Simulation summary

compound & space group & system & functional & remark & result \\
\hline
TaCo4Al5 & P4/mmm & - & r²SCAN-L & doubtful: it includes the strain energy of another functional's geometry & heat of formation -0.53 eV atom⁻¹ \\
monoclinic Ti$_8$Ir$_2$Ga & No. 12 & (110) surface plane, 8.2 Å thick film & DFT-HSE06 & - & E$_{vac}$ − E$_F$ 3.46 eV \\
tetragonal SrLaGe$_4$ & No. 119 & - & PBEsol+D3(BJ) & - & N(E) within ~0.2 eV of E$_F$ 0.412 states/eV per atom \\
monoclinic Bi$_3$InSe$_6$ & No. 11 & (010) surface plane, 4.1 Å thick film & DFT-HSE06 & - & theoretical lowest direct band-gap energy E$_{dir}$ 1.919 eV \\